Simulation summary

formula & space group & case & method & remark & result \\
\hline
4H-SiC & P63mc & interstitial Au, net spin 0 μB at charge +1 and 1 μB at charge 0, in a metastable form at charge +1 & HSE06 + one-dimensional multiphonon theory & one charge is never the lowest (negative U); depends on where the coupling is taken; such values missed their lab check badly, and real capture can be far faster & direct non-radiative multiphonon capture cross-section for holes at 300 K, defect initially in charge state 0 5.4e-22 cm²; direct non-radiative multiphonon capture cross-section for holes at 150 K, defect initially in charge state 0 1.6e-22 cm²; direct non-radiative multiphonon capture cross-section for holes at 450 K, defect initially in charge state 0 1.9e-21 cm²; hole capture coefficient C$_p$ at 300 K by direct multiphonon capture, initial charge state 0 4.9e-15 cm³/s; local Arrhenius activation energy of the cross-section for capturing a hole at charge 0, near 300 K 0.07 eV \\
GaN & - & gallium–nitrogen divacancy (V$_{\mathrm{Ga}}$–V$_{\mathrm{N}}$), total magnetic moment 1 μB for q = +1 and 0 μB for q = 0 & DD-r2SCAN + one-dimensional multiphonon theory with HSE06 coupling & from an extrapolated curve; depends on where the coupling is taken; such values missed their lab check badly, and real capture can be far faster & direct non-radiative multiphonon capture cross-section for holes at 300 K, defect initially in charge state 0 3.8e-18 cm² \\
β-Si3N4 & P63/m & Ge on N's site, on the N site with 3 Si neighbours at a mean 1.73 Å, net spin 1 μB at charge 0 and 0 μB at charge -1, in a metastable form at charge -1 & HISS + one-dimensional multiphonon theory with HSE06 coupling & one charge is never the lowest (negative U); depends on where the coupling is taken; such values missed their lab check badly, and real capture can be far faster & direct multiphonon electron capture cross-section at 300 K, charge state 0 1.6e-19 cm² \\
Si & - & S on a lattice site next to an interstitial Ni atom (S$_{\mathrm{Si}}$–Ni$_{\mathrm{i}}$), μ$_{tot}$(q = 0) = 0 μB, μ$_{tot}$(q = -1) = 1 μB, q = 0 in a metastable atomic configuration & DD-r2SCAN + one-dimensional multiphonon theory with HSE06 coupling & it has rearranged away from the named sites; from an extrapolated curve; other routes probably dominate; such values missed their lab check badly, and real capture can be far faster & direct multiphonon electron capture cross-section at 300 K, charge state 0 6.8e-19 cm² \\
baddeleyite-type HfO$_2$ & - & S substituting for O (S$_{\mathrm{O}}$), O site, CN = 3 (Hf), d$_{avg}$ = 2.08 Å, M = 0 μB (q = +8), 1 μB (q = +7) & HSE06 + one-dimensional multiphonon theory & it has rearranged away from the named sites; the same atoms are lower as another defect; one charge is never the lowest (negative U); an unsure charge correction; the carrier changes its orbital on the way; one vibration describes it poorly; from an extrapolated curve; near or past the s-wave limit, so it only shows fast capture; such values missed their lab check badly, and real capture can be far faster & direct multiphonon electron capture cross-section at 300 K, charge state +8 4.7e-13 cm²; direct multiphonon electron capture cross-section at 150 K, charge state +8 9.6e-13 cm²; direct multiphonon electron capture cross-section at 450 K, charge state +8 2.9e-13 cm²; direct multiphonon electron capture coefficient at 300 K for the defect in charge state +8 4.4e-06 cm³/s; activation energy of the electron capture cross-section near 300 K, charge state +8 -0.03 eV \\
InGaZnO$_4$ & P2/m, monoclinic & Ga self-interstitial (Ga$_{\mathrm{i}}$), cation-ordered structure, total magnetic moment 0 μB for q = +3 and 1 μB for q = +2, metastable configuration at q = +3 & r2SCAN + one-dimensional multiphonon theory with HSE06 coupling & the same atoms are lower as another defect; one charge is never the lowest (negative U); from an extrapolated curve; near or past the s-wave limit, so it only shows fast capture; such values missed their lab check badly, and real capture can be far faster & direct multiphonon electron capture cross-section at 300 K, charge state +3 6e-13 cm² \\
monoclinic Ga$_2$O$_3$ & - & Cu substituting for Ga (Cu$_{\mathrm{Ga}}$), Ga site, CN = 6 (O), d$_{avg}$ = 2.00 Å, M = 2 μB (q = 0), 1 μB (q = -1) & HSE06 + one-dimensional multiphonon theory & from an extrapolated curve; depends on where the coupling is taken; such values missed their lab check badly, and real capture can be far faster & direct multiphonon electron capture cross-section at 300 K, charge state 0 2.3e-19 cm²; direct multiphonon electron capture cross-section at 150 K, charge state 0 1.1e-19 cm²; direct multiphonon electron capture cross-section at 450 K, charge state 0 6e-19 cm²; direct multiphonon electron capture coefficient at 300 K for the defect in charge state 0 5.1e-12 cm³/s; activation energy of the electron capture cross-section near 300 K, charge state 0 0.05 eV \\
zinc-blende Si$_{0.5}$Ge$_{0.5}$ & - & Si vacancy (V$_{\mathrm{Si}}$), alloy with ordered site occupancy, spin-only moment 1 μ_B at charge state +1, 0 μ_B at charge state 0 & r2SCAN + one-dimensional multiphonon theory with HSE06 coupling & the spin is unsure; near or past the s-wave limit, so it only shows fast capture; such values missed their lab check badly, and real capture can be far faster & direct non-radiative multiphonon capture cross-section for holes at 300 K, defect initially in charge state 0 1.2e-14 cm² \\
m-ZrO$_2$ & - & Te substituting for O (Te$_{\mathrm{O}}$), O site with Zr coordination number 3 and average bond distance 2.09 Å, supercell moment 0 μB for charge +2, 1 μB for charge +1, metastable atomic arrangement for charge +1 & DD-r2SCAN + one-dimensional multiphonon theory with HSE06 coupling & it has rearranged away from the named sites; one charge is never the lowest (negative U); from an extrapolated curve; near or past the s-wave limit, so it only shows fast capture; depends on where the coupling is taken; such values missed their lab check badly, and real capture can be far faster & direct multiphonon electron capture cross-section at 300 K, charge state +2 1.8e-14 cm² \\
A-type La$_2$O$_3$ & - & Mn substituting for La (Mn$_{\mathrm{La}}$), μ$_{tot}$(q = +1) = 3 μB, μ$_{tot}$(q = 0) = 4 μB, q = 0 in a metastable atomic configuration & HSE06 + one-dimensional multiphonon theory & one charge is never the lowest (negative U); the host also self-traps holes; from an extrapolated curve; such values missed their lab check badly, and real capture can be far faster & direct non-radiative multiphonon capture cross-section for holes at 300 K, defect initially in charge state 0 1.4e-15 cm²; direct non-radiative multiphonon capture cross-section for holes at 150 K, defect initially in charge state 0 2e-15 cm²; direct non-radiative multiphonon capture cross-section for holes at 450 K, defect initially in charge state 0 1.1e-15 cm²; hole capture coefficient C$_p$ at 300 K by direct multiphonon capture, initial charge state 0 1.1e-08 cm³/s; local Arrhenius activation energy of the cross-section for capturing a hole at charge 0, near 300 K -0.01 eV \\
alpha-quartz SiO2 & P3221 & interstitial Ir, net spin 0 μB at charge -1 and 1 μB at charge -2, in a metastable form at charge -1 & HISS + one-dimensional multiphonon theory with HSE06 coupling & the repulsion is overstated; such values missed their lab check badly, and real capture can be far faster & direct multiphonon electron capture cross-section at 300 K, charge state -1 3.1e-19 cm² \\
BN & F$\bar{4}$3m, cubic & O substituting for N (O$_{\mathrm{N}}$), total magnetic moment 1 μB for q = 0 and 0 μB for q = -1 & r2SCAN + one-dimensional multiphonon theory with HSE06 coupling & one charge is never the lowest (negative U); such values missed their lab check badly, and real capture can be far faster & direct multiphonon electron capture cross-section at 300 K, charge state 0 6.7e-20 cm² \\
Ge & - & N–vacancy pair (N$_{\mathrm{Ge}}$–V$_{\mathrm{Ge}}$), total magnetic moment 0 μB for q = -1 and 1 μB for q = -2 & HISS + one-dimensional multiphonon theory with HSE06 coupling & the spin is unsure; from an extrapolated curve; other routes probably dominate; such values missed their lab check badly, and real capture can be far faster & direct multiphonon electron capture cross-section at 300 K, charge state -1 7e-19 cm² \\
wurtzite ZnO & P63mc & vacancy of O next to interstitial H, net spin 0 μB at charge +3 and 1 μB at charge +2, in a metastable form at charge +2 & HSE06 + one-dimensional multiphonon theory & one charge is never the lowest (negative U); the pair isn't bound at some charges; from an extrapolated curve; near or past the s-wave limit, so it only shows fast capture; such values missed their lab check badly, and real capture can be far faster & direct multiphonon electron capture cross-section at 300 K, charge state +3 1.9e-11 cm²; direct multiphonon electron capture cross-section at 150 K, charge state +3 4.3e-11 cm²; direct multiphonon electron capture cross-section at 450 K, charge state +3 1.1e-11 cm²; direct multiphonon electron capture coefficient at 300 K for the defect in charge state +3 0.00045 cm³/s; activation energy of the electron capture cross-section near 300 K, charge state +3 -0.03 eV \\